DFT results

GGA-PBEsol predicts that Cu (R3̄m) has a resistivity from phonons at 300 K (in the basal plane) of 1.911 μΩ cm, a resistivity from phonons at 300 K (along c) of 1.842 μΩ cm, an electron-phonon coupling constant λ of 0.128 and an electrons' mean free path at 300 K of 37.87 nm. In experiments on Cu (Fm-3m), the electron–phonon coupling constant is 0.13 (average over Fermi surface). In experiments on Cu (fcc, Fm-3m), the resistivity is 1.7 μΩ cm (bulk) and the resistivity is 1.7 μΩ cm (298 K). r²SCAN gives Ti6GaAs2 (P-62m) (remark: doubtful) a resistivity from phonons at 300 K (in the basal plane) of 72.52 μΩ cm, a resistivity from phonons at 300 K (along c) of 19.18 μΩ cm, an electron-phonon coupling constant λ of 0.148 and an electrons' mean free path at 300 K of 8.587 nm. r²SCAN predicts that the calcium palladium telluride CaPdTe (P6̄m2) (remark: doubtful) has a resistivity from phonons at 300 K (in the basal plane) of 118.4 μΩ cm, a resistivity from phonons at 300 K (along c) of 127.8 μΩ cm, an electron-phonon coupling constant λ of 0.269 and an electrons' mean free path at 300 K of 7.801 nm. r²SCAN gives the lanthanum nickel copper silicide LaNiCuSi₂ (I4̄m2) (with the lattice vectors of ZrNiCuSi₂) a resistivity from phonons at 300 K (in the basal plane) of 26.92 μΩ cm, a resistivity from phonons at 300 K (along c) of 16.66 μΩ cm, an electron-phonon coupling constant λ of 0.457 and an electrons' mean free path at 300 K of 6.205 nm. GGA-PBEsol gives CaRu₂SiP (I4mm) (with the lattice vectors of SrRu₂SiP) a resistivity from phonons at 300 K (in the basal plane) of 25.50 μΩ cm, a resistivity from phonons at 300 K (along c) of 25.46 μΩ cm, an electron-phonon coupling constant λ of 0.365 and an electrons' mean free path at 300 K of 6.110 nm. r²SCAN predicts that ordered W₂.₅Mo₀.₅Si (P4̄m2) has a resistivity from phonons at 300 K (in the basal plane) of 13.88 μΩ cm, a resistivity from phonons at 300 K (along c) of 14.41 μΩ cm, an electron-phonon coupling constant λ of 0.446 and an electrons' mean free path at 300 K of 7.451 nm. r²SCAN gives the yttrium ruthenium silicide Y₂RuSi (P4/mmm) (with the lattice vectors of Y₂RuAl) a resistivity from phonons at 300 K (in the basal plane) of 21.64 μΩ cm, a resistivity from phonons at 300 K (along c) of 13.78 μΩ cm, an electron-phonon coupling constant λ of 0.334 and an electrons' mean free path at 300 K of 8.888 nm. r²SCAN gives the tantalum hafnium molybdenum phosphide Ta₂HfMoP₄ (P3m1) (remark: doubtful) a resistivity from phonons at 300 K (in the basal plane) of 39.98 μΩ cm, a resistivity from phonons at 300 K (along c) of 77.42 μΩ cm, an electron-phonon coupling constant λ of 0.200 and an electrons' mean free path at 300 K of 9.358 nm. GGA-PBEsol gives Hf₂CB (P4/nmm) a resistivity from phonons at 300 K (in the basal plane) of 8.482 μΩ cm, a resistivity from phonons at 300 K (along c) of 15.79 μΩ cm, an electron-phonon coupling constant λ of 0.285 and an electrons' mean free path at 300 K of 12.47 nm. r²SCAN predicts that Sc2GeTe (R3m) (remark: doubtful) has a resistivity from phonons at 300 K (in the basal plane) of 43.55 μΩ cm, a resistivity from phonons at 300 K (along c) of 38.12 μΩ cm, an electron-phonon coupling constant λ of 0.112 and an electrons' mean free path at 300 K of 18.34 nm. r²SCAN predicts that PtCd (P4/mmm) has a resistivity from phonons at 300 K (in the basal plane) of 4.540 μΩ cm, a resistivity from phonons at 300 K (along c) of 2.701 μΩ cm, an electron-phonon coupling constant λ of 0.163 and an electrons' mean free path at 300 K of 32.78 nm. r²SCAN gives intermetallic HfIrRh₂ (P4/mmm) a resistivity from phonons at 300 K (in the basal plane) of 10.73 μΩ cm, a resistivity from phonons at 300 K (along c) of 9.093 μΩ cm, an electron-phonon coupling constant λ of 0.351 and an electrons' mean free path at 300 K of 9.214 nm. r²SCAN gives ScRh2Ni (P4/mmm) a resistivity from phonons at 300 K (in the basal plane) of 16.48 μΩ cm, a resistivity from phonons at 300 K (along c) of 15.41 μΩ cm, an electron-phonon coupling constant λ of 0.398 and an electrons' mean free path at 300 K of 4.963 nm. GGA-PBEsol predicts that the zirconium titanium nitride ZrTi₅N₆ (P4/mmm) has a resistivity from phonons at 300 K (in the basal plane) of 17.52 μΩ cm, a resistivity from phonons at 300 K (along c) of 30.35 μΩ cm, an electron-phonon coupling constant λ of 0.708 and an electrons' mean free path at 300 K of 3.812 nm. r²SCAN predicts that intermetallic CuAl₅ (P3̄m1) (with the lattice vectors of AgAl₅) has a resistivity from phonons at 300 K (in the basal plane) of 6.647 μΩ cm, a resistivity from phonons at 300 K (along c) of 9.885 μΩ cm, an electron-phonon coupling constant λ of 0.620 and an electrons' mean free path at 300 K of 10.37 nm. r²SCAN predicts that intermetallic ScCu₂Ga₄ (R3̄m) (with the lattice vectors of ScIr₂Ga₄) has a resistivity from phonons at 300 K (in the basal plane) of 20.94 μΩ cm, a resistivity from phonons at 300 K (along c) of 26.88 μΩ cm, an electron-phonon coupling constant λ of 0.468 and an electrons' mean free path at 300 K of 6.780 nm. r²SCAN gives LaAg4Zn2 (I4/mmm) (on the lattice of LaAg4Al2) a resistivity from phonons at 300 K (in the basal plane) of 27.45 μΩ cm, a resistivity from phonons at 300 K (along c) of 22.33 μΩ cm, an electron-phonon coupling constant λ of 0.546 and an electrons' mean free path at 300 K of 5.694 nm. r²SCAN gives intermetallic WNb₂Al (P4/mmm) a resistivity from phonons at 300 K (in the basal plane) of 28.36 μΩ cm, a resistivity from phonons at 300 K (along c) of 53.35 μΩ cm, an electron-phonon coupling constant λ of 0.418 and an electrons' mean free path at 300 K of 4.539 nm. r²SCAN gives Ta₂CO (P3̄m1) a resistivity from phonons at 300 K (in the basal plane) of 47.85 μΩ cm, a resistivity from phonons at 300 K (along c) of 426.7 μΩ cm, an electron-phonon coupling constant λ of 0.855 and an electrons' mean free path at 300 K of 2.578 nm. r²SCAN predicts that ordered YTe₀.₅S₀.₅ (R3̄m) has a resistivity from phonons at 300 K (in the basal plane) of 46.94 μΩ cm, a resistivity from phonons at 300 K (along c) of 196.4 μΩ cm, an electron-phonon coupling constant λ of 0.278 and an electrons' mean free path at 300 K of 9.055 nm. GGA-PBEsol gives intermetallic MoNi₂Al (P6₃/mmc) (remark: doubtful) a resistivity from phonons at 300 K (in the basal plane) of 155.9 μΩ cm, a resistivity from phonons at 300 K (along c) of 93.35 μΩ cm, an electron-phonon coupling constant λ of 0.480 and an electrons' mean free path at 300 K of 1.456 nm. GGA-PBEsol predicts that YGeS (P4/nmm) has a resistivity from phonons at 300 K (in the basal plane) of 16.27 μΩ cm, a resistivity from phonons at 300 K (along c) of 271.8 μΩ cm, an electron-phonon coupling constant λ of 0.587 and an electrons' mean free path at 300 K of 6.595 nm. r²SCAN gives Ca2MgZn3 (R-3m) a resistivity from phonons at 300 K (in the basal plane) of 20.39 μΩ cm, a resistivity from phonons at 300 K (along c) of 21.83 μΩ cm, an electron-phonon coupling constant λ of 0.547 and an electrons' mean free path at 300 K of 6.010 nm. GGA-PBEsol gives the zirconium gallium phosphide Zr₂GaP (R3̄m) (remark: doubtful) a resistivity from phonons at 300 K (in the basal plane) of 56.51 μΩ cm, a resistivity from phonons at 300 K (along c) of 87.78 μΩ cm, an electron-phonon coupling constant λ of 0.345 and an electrons' mean free path at 300 K of 7.961 nm.